First-principles data

Calculations on Be2Zn2SeS3 in C2 with r2SCAN yield a mean distance from the Be site to its 4 nearest neighbours of 2.153 Å.